DFT results

DFT (r2SCAN) predicts that the hexagonal CaRh₃Ga₂ (11-20) surface (P6/mmm) has a work function φ of 3.9 eV.